We ran PBEsol ΔSCF on r2SCAN geometries on a pair made of a F substitutional on O and a F substitutional on O (FO–FO) in cubic Sc2O3 (charge 0, atom: Sc with 4 O at 2.06 to 2.19 Å and 2 F at 2.06 to 2.66 Å, 2.0 Å from the defect) (remark: such values missed their lab check, which had only other elements) and found that its Sc 2p BE shift referenced to the same crystallographic site in the pristine host is -0.90 eV and its Sc 2p XPS chemical shift vs. the mean of all scandium sites in the defect-free crystal is -0.93 eV.

We ran DFT (r2SCAN) on vacancy-mediated migration of Be in AlNi (Pm-3m) (on the Ni sublattice, in a pair with one Ni vacancy) and found that its Q_Bader(Be), lowest-energy state is 0.15 e, its magnetic moment of the beryllium atom in the minimum-energy configuration is 0 Bohr magnetons, its defect relaxation volume in the ground state is -3.0 Å^3, its shortest Be-Al distance in the lowest-energy state is 2.48 angstrom and its shortest Be-Ni distance in the lowest-energy state is 2.81 angstrom.

We ran DFT (r2SCAN) on a pair made of a N substitutional on As and an As monovacancy (NAs–VAs) in zinc blende GaAs (charge +1, C1 symmetry, local vibrational mode: the 2nd highest of 3) (remark: the cell may be too small) and found that its fractional contribution of the defect's nitrogen atom to the kinetic energy of the mode is 0.94 and its angle of the mode eigenvector to a ⟨110⟩ axis at the defect's nitrogen atom is 2 °.

We ran RPBE on r2SCAN geometries on Sb dissolved in WSi2 (I4/mmm) (chemical-potential range limited by precipitation of the pure elements or by vacancies forming spontaneously, without other compounds as competing phases) (remark: not checked against measurements; may not be converged with the cell's size; this route is in doubt) and found that its activation energy for interstitial diffusion at equilibrium under W-rich conditions, referenced to the most stable site is 9.09 eV and its activation energy for interstitial diffusion at equilibrium under Si-rich conditions, referenced to the most stable site is 8.64 eV.

When a Ga atom (bonded to 4 O; 2.84 Å from the defect) at interstitial H (charge +1; as a hydroxyl; nearest metals Ga at 2.3 Å, Zn at 2.3 Å, Ga at 2.6 Å, Ga at 2.7 Å and Ga at 2.8 Å) in amorphous Ga-Zn mixed oxide with a molar Ga-to-Zn ratio of 5:1 is calculated with LAK on r2SCAN geometries (remark: such values missed their lab check; a learned potential made the glass; includes a lasting rearrangement of the glass), the nuclear quadrupole coupling constant C_Q of ⁷¹Ga is 21.8 MHz.

When N,Cl-codoped polar orthorhombic ZrO2 (Pca2_1) with N on 1.56% and Cl on 1.56% of the anion sites (Zr32O62NCl cell at zero stress, most favorable ferroelectric switching path found without constraints in 32 formula units) is calculated with HSE06 on r2SCAN+rVV10 geometries (remark: not checked against measurements), the ferroelectric switching energy barrier is 40.7 meV per formula unit.

When N on S's site in zinc-blende ZnS (F-43m) is calculated with DD-RSH-CAM, the nearest-neighbour N–S distance, charge state +2 is 1.68 angstrom, the off-center distance of the N dopant, charge state +2 is 1.13 angstrom, the nearest-neighbour N–Zn distance, charge state 0 is 2.01 angstrom, the off-center distance of the N dopant, charge state 0 is 0.11 angstrom, the nearest-neighbour N–Zn distance, charge state -1 is 1.96 angstrom and the off-center distance of the N dopant, charge state -1 is 0.00 angstrom.

We ran HSE06 (relaxed in HSE06) on Cl on O's site in amorphous InGaZnO4 (at an O site originally bonded to Zn at 1.91 Å, In at 2.16 Å, In at 2.16 Å, In at 2.29 Å) (remark: a learned potential made the glass; not checked against measurements; one site in one model) and found that its reaction energy ΔE for V_O (charge 0) + ½Cl2 → filled site (charge +1) with EF at the conduction band minimum (negative if favourable) is -1.20 eV and its reaction energy ΔE for V_O (charge +2) + ½Cl2 → filled site (charge +1) with EF at the conduction band minimum (negative if favourable) is -2.17 eV.

When a free-standing (-111) slab of monoclinic (P21/c) ZrO2 with 6 cation layers (clean surfaces, 2 Y substituting for Zr and 1 O vacancy per 44 Å² cell, dopants in the subsurface (second) cation layer) is calculated with PBEsol on r2SCAN+rVV10 geometries (remark: the same calculation in r2SCAN+rVV10 missed its lab check; includes a move of the O vacancy to the surface), the segregation energy relative to the middle of the film (negative = favorable) is -0.506 eV per Y.

When a surface O atom (bonded to 3 Zn, and to Sn of the adsorbate; 0.1 Å below the adsorbate-free surface's top heavy atom) beside the adsorbed product of the step Sn(NMe2)4 → Sn(NMe2)3* + NMe2* on clean (10-10) surface of wurtzite ZnO (0.75 nm⁻² coverage) is calculated with r2SCAN ΔSCF on r2SCAN+rVV10 geometries (remark: its lab check passed, but had no case like this; the product may have lower forms), the BE(O 1s) relative to E_vac of the surface prior to adsorption (single-line experimental calibration) is 535.54 eV, the EB(O 1s) − EB(substrate O 1s) is 0.07 eV, the initial-state contribution to the O 1s core-level shift relative to the substrate peak is 0.05 eV and the O 1s XPS shift due to final-state effects, measured from the substrate's own peak is 0.02 eV.

When a C atom (in a molecule with no bond to the surface; bonded to 3 H and N; one of 8 alike) of intact adsorbed Zr(NMe2)4 on (101)-oriented α-cristobalite SiO2 with a single-silanol surface concentration of 4.9 × 10¹⁴ cm⁻² (0.61 nm⁻² coverage) is calculated with PBEsol ΔSCF on r2SCAN+rVV10 geometries (remark: its lab check passed, but had no case like this; at best metastable, as a reacted form is lower), the BE(C 1s) relative to E_vac of the surface prior to adsorption (single-line experimental calibration) is 291.21 eV.

We ran r2SCAN+rVV10//rev-vdW-DF2 on HCOOH* → HCOO* + H* on Rh(111) precovered with 1.3 hfac nm⁻² (1.57 nm² cell, hfac: hexafluoroacetylacetonate) (remark: the same calculation in rev-vdW-DF2 missed its lab check on clean surfaces' barriers; the slab's lower magnetic state isn't used) and found that its intrinsic activation energy of the surface step, from the adsorbed reactant is 0.47 eV and its reverse barrier referenced to the products adsorbed separately is 1.17 eV.

When the reaction Mo(CH2CHCH2)Cp(CO)2* → MoCp(CO)2* + CH2CHCH2* on Mo(110) precovered with 4.6 O per nm² (supercell area of 1.75 nm²) is calculated with rev-vdW-DF2 (remark: this method missed its lab check on clean surfaces' barriers; any barrier to entering the layer is left out), the ETS − E(gas-phase reactant) is -4.32 eV.

When a C substitutional on O (CO) in o-HfO2 (Pca21) (O site with Hf coordination number 4 and average bond distance 2.18 Å, supercell moment 0 μB for charge +6, 1 μB for charge +5, metastable atomic arrangement for charge +5) is calculated with DD-r2SCAN (remark: it has rearranged away from the named sites; one charge is never the lowest (negative U); an unsure charge correction; a lower structure may be missing; such values missed their lab check), the Eem^vert (e⁻ capture, initial q = +6) is 1.10 eV, the E_abs for electron photoemission to the conduction band from q = +5 (vertical) is 3.53 eV, the Eem^vert (h⁺ capture, initial q = +5) is 3.34 eV and the E_opt (vertical), hole photoionization to the valence band from charge +6 is 5.77 eV.

When a single W adatom on Pt(111) with a quarter monolayer of C is calculated with r2SCAN+rVV10 (remark: not checked against measurements; the program warned about an electronic state; the added element's arrangement is assumed), the activation energy for adatom hopping along the easiest direction is 1.339 eV.

When Bi on C's site next to a vacancy of C in C (Fd-3m) (in the lowest form on its migration path) is calculated with DFT (PBEsol) (remark: depends on the cell's size; the same calculation in r2SCAN missed its lab check), the relaxation volume in charge state -1 with the Fermi level at the valence band maximum is 13.7 Å^3 and the trace of the relaxation volume tensor for q = -1, EF at the CBM is 12.9 Å^3.

When a C atom (bonded to 3 H and C; one of 2 alike) of intact adsorbed SiMe3(NEt2) on bare W(110) slab (0.88 nm⁻² coverage) is calculated with PBEsol ΔSCF on r2SCAN+rVV10 geometries (remark: its lab check passed, but had no case like this; the hole is probably overscreened in this small cell; a charge-transfer final state, so the main line may lie higher), the C 1s core-level binding energy relative to EF (calibrated against one experimental peak) is 285.42 eV.

When monoclinic HfO2 of space group P21/c doped with La at a 6.25% cation-site fraction and H at a 3.12% anion-site fraction (relaxed lattice parameters and positions (zero stress), one Hf30La2O62H2 SQS, no configurational averaging) is calculated with DFT (r2SCAN) (remark: not checked against measurements), the energy relative to the polar orthorhombic Pca2_1 phase is -31.3 meV per formula unit.

When an N vacancy with added 2 F near the interface of Si2N2O on Si(001) (0.2 Å into the Si from interface 1) is calculated with hybrid DFT (HSE06) (remark: one site in one model; this method missed its lab check), the Fermi energy relative to the Si VBM at which charge states +2 and +1 are equally stable is 0.16 eV.

We ran HSE06-D3(BJ) on r2SCAN+rVV10 geometries on one N atom on free-standing monolayer h-BN with a nearest-neighbour vacancy pair (remark: barely checked against measurements) and found that its adsorption energy at the most favorable site (isolated-atom reference, positive if exothermic) is 6.77 eV, its E(adsorbed) − E(sheet) − ½E(N2), deepest site is -1.90 eV and its relative stability vs an adatom on the pristine sheet at the deepest site (negative = more stable) is -6.57 eV.

We ran HSE06 ΔSCF on r2SCAN geometries on an In atom (neighbours O at 2.11, 2.19, 2.19, 2.24, 2.24, 2.38 and 2.51 Å; nearest metal Ga at 3.19 Å; 3.24 Å from the defect) at interstitial H (charge +1; as a hydroxyl; nearest metals Ga at 2.3 Å, Ga at 2.4 Å, In at 2.5 Å, Ga at 3.0 Å and In at 3.0 Å) in amorphous In-Ga mixed oxide with a molar In-to-Ga ratio of 1:2 (remark: not checked against measurements; a learned potential made the glass; without the cell's charged background, about 0.2 eV higher per unit of positive charge) and found that its core-electron binding energy shift ΔCEBE of In 3d from the In mean in the defect-free film is 0.42 eV.

When N substituting for O near the a-SiO2/a-InGaZnO4 interface (1.3 Å into the a-InGaZnO4 from interface 1) is calculated with DFT (r2SCAN) (remark: one site in one model; a metastable level in HSE06; the glass itself may hold the carrier; includes a wider rearrangement of the stack; an unsure charge correction; its depth differs with its charge; the same calculation in HSE06 missed its lab check), the +7/+6 CTL referenced to the VBM of amorphous InGaZnO4 is 1.05 eV, the +4/+3 CTL referenced to the VBM of amorphous InGaZnO4 is 0.90 eV and the +2/+1 CTL referenced to the VBM of amorphous InGaZnO4 is 1.43 eV.

When the reaction O-In(NMe2)2* + H2O → O-In(NMe2)(OH)* + HNMe2 (co-reactant's ligand exchange; following O-H* + In(NMe2)3 → O-In(NMe2)2* + HNMe2; the grafted In is bonded to two O of the surface) on hydroxylated bixbyite In2O3(111), with 3.4 bridging OH per nm² (1.78 nm² cell) is calculated with ωB97M-V//r2SCAN+rVV10 (remark: not checked against measurements), the adsorption energy prior to reaction, negative for binding is -1.28 eV, the E(separated products) − E(separated reactants) is -0.13 eV, the best-site reaction energy including product desorption, from separated reactants to separated products (best of the sites found) is -0.19 eV, the reaction energy ΔE, separated reactants → adsorbed products (before desorption) is -0.92 eV and the energy required to desorb the gaseous product is 0.79 eV.

When a Si atom (bonded to 1 P at 2.29 Å and 3 Si at 2.35 to 2.40 Å; bonded to the added P; 1.8 Å into the Si0.5Ge0.5 from the Si0.5Ge0.5/SiO2 interface at the channel's upper face) at a Si dangling bond (backed by one Ge, one O and one Si) with P in place of the Si (charge 0; 0.5 Å into the Si0.5Ge0.5 from the Si0.5Ge0.5/SiO2 interface at the channel's upper face) in a stack of HfO2/SiO2 on strained Si0.5Ge0.5(001) with the in-plane lattice constant of Si is calculated with PBEsol ΔSCF on HSE06 geometries (remark: atoms' shifts narrowly missed their lab check; one small model of the interface; the alloy is an ordered stand-in; the frozen core made Si's shifts 12% too large in test molecules), the ΔBE(Si 2p) vs. the interior average of defect-free Si0.5Ge0.5 is 0.04 eV, the initial-state component of the Si 2p binding-energy shift, referenced to the average peak position inside the pristine Si0.5Ge0.5 is -0.12 eV and the ΔEB(Si 2p), final-state component, referred to the average line inside the Si0.5Ge0.5 in the defect-free structure is 0.16 eV.

When an O atom (neighbours Ga at 1.83 Å (which has 4 O), Ga at 1.94 Å (4 O), In at 2.08 Å (5 O); 2.47 Å from the defect) at interstitial H (charge -1; as H on metal; nearest metals Ga at 1.6 Å, In at 2.0 Å, Ga at 2.7 Å, In at 2.7 Å and Ga at 3.3 Å) in amorphous In-Ga mixed oxide with a molar In-to-Ga ratio of 1:1 is calculated with DFT (r2SCAN) (remark: not checked against measurements; a learned potential made the glass; usually not the lowest form at this charge; without the cell's charged background, about 0.2 eV higher per unit of positive charge; with the core hole its sign may differ), the O 1s binding energy shift in the initial-state approximation, relative to the O mean in the pristine film is -0.18 eV and the ΔEB(O 1s, initial state) with respect to the same site in the defect-free cell is -0.55 eV.

We ran optB88-vdW//rev-vdW-DF2 on the reaction H2O* + O* → 2 OH* on Al/Co-terminated CoAl(110) precovered with 6.6 AlCl per nm² (supercell area of 0.91 nm²) (remark: the same calculation in rev-vdW-DF2 missed its lab check on clean surfaces' barriers; an adsorbed state may be short-lived) and found that its reaction barrier referenced to the separately adsorbed reactants is 0.19 eV.

We ran PBEsol on HSE06 geometries on the S–vacancy pair (SGe–VGe) in Ge-I (at the measured lattice, charge -1, spin 1/2, about Cs symmetry, nucleus: Ge with 4 Ge at 2.45 to 2.46 Å, 4.33 Å from the atom with the most spin, mean of 2 alike) (remark: probably depends on the cell's size; sensitive to the k-mesh) and found that its N↑ − N↓ in the atom's Voronoi cell is 0.015 electrons.

When the protolytic elimination of HCl from Al(CH3)2Cl + PH3 to form Al(CH3)2(PH2) in the gas phase is calculated with transition-state theory with Eckart tunneling on PBE0-D3(BJ)//ωB97X-D3(BJ) (remark: the same calculation in ωB97M-V missed its lab check on rates), the common logarithm of the high-pressure limiting rate coefficient in cm³ molecule⁻¹ s⁻¹ at 100 °C is -26.2, the common logarithm of the high-pressure limiting rate coefficient in cm³ molecule⁻¹ s⁻¹ at 200 °C is -23.4, the common logarithm of the high-pressure limiting rate coefficient in cm³ molecule⁻¹ s⁻¹ at 300 °C is -21.5 and the common logarithm of the high-pressure limiting rate coefficient in cm³ molecule⁻¹ s⁻¹ at 400 °C is -20.2.

When the gas-phase abstraction Ru(MeCp)2 + CH3 → Ru(cyclo[C(CH2)CHCHCHCH])(MeCp) + CH4 is calculated with ωB97X-D3(BJ), the activation entropy at 298 K and 1 bar relative to the separated reactants on the doublet surface is -121.4 J/(mol K) and the ZPE(TS) − ΣZPE(isolated reactants) for the doublet path is -3.4 kJ/mol.

We ran r2SCAN-D4/SMD//B3LYP-D4 on aqueous OH⁻ attack on the Si-H bond of the silicon native oxide model cluster Si(OSiH3)(SiH3)2-H in the presence of N(CH3)4⁺ (3 additional explicit water molecules, 1 M preassociated etchant, associative pathway) (remark: this method missed its lab check; rough, as its top isn't a saddle) and found that its Gibbs free energy barrier at 25 °C (largest rise from the reactants or any preceding minimum) is 31.4 kJ/mol and its lg(k/s⁻¹) per bond from Eyring theory at 25 °C and c(preassociated etchant) = 1 mol/L is 7.3.

We ran rev-vdW-DF2 on O_1 on clean InAs(110) (remark: the same calculation in r2SCAN+rVV10 missed its lab check on barriers; the saddle lies beneath the surface) and found that its activation energy for adatom hopping along the easiest direction is 1.368 eV and its hopping diffusion barrier along the second easiest direction is 1.584 eV.

We ran CCSD(T)//PBE0-D3(BJ) on the gas-phase reaction NiCl2 + SiH4 → NiHCl + SiH3Cl (remark: not checked against measurements; the program warned about an electronic state; a large T1 diagnostic) and found that its ΔH_rxn at 298 K is 65.6 kJ/mol.